Q: What does r2SCAN ΔSCF give for the S_Si–Zn_Si center in Si (charge 0, atom: Si with 1 S at 2.34 Å and 3 Si at 2.35 to 2.37 Å, 2.3 Å from the defect) (remark: such values missed their lab check; one k-point can split like atoms by about 0.3 eV; the frozen core may make Si's shifts 10 to 20% too large)?
A: The EB(Si 2p) − EB(Si 2p, perfect crystal) is 1.02 eV, the Si 2p initial-state CLS vs. defect-free bulk is 1.05 eV and the final-state term of the Si 2p CLS (referenced to the defect-free bulk) is -0.03 eV.

Task: estimate the r2SCAN ΔSCF on HSE06 geometries result for a Si atom (bonded to 2 O at 1.65 to 1.67 Å and 2 Si at 2.33 to 2.45 Å; 4.3 Å from the defect's centre; 0.4 Å into the amorphous SiO2 from the interface) at interstitial H (charge -1; 3.1 Å into the Si from the interface) in a stack of SiO₂ on (001) silicon (model 2) (remark: atoms' shifts narrowly missed their lab check; one small model of the interface; the frozen core made Si's shifts 12% too large in test molecules).
Answer: Si 2p chemical shift relative to the same atom in the absence of the defect -0.41 eV

Q: What does PBEsol ΔSCF on HSE06 geometries give for a Si atom (bonded to 4 O at 1.61 to 1.65 Å; 2.8 Å from the defect's centre; 2.1 Å into the amorphous SiO2 from the interface at the C face (000-1) of 4H-SiC) at interstitial O (charge 0; 0.5 Å into the 4H-SiC from the interface at the C face (000-1) of 4H-SiC) in a stack of nitrided SiO2 on the polar faces of 4H-SiC (remark: atoms' shifts narrowly missed their lab check; one small model of the interface; a lower structure may be missing; the frozen core made Si's shifts 12% too large in test molecules)?
A: The Si 2p chemical shift relative to the same atom in the absence of the defect is 0.05 eV, the initial-state contribution to the Si 2p core-level shift relative to the same atom without the defect is 0.04 eV and the Si 2p ΔBE, final-state part (with defect minus without, same atom) is 0.01 eV.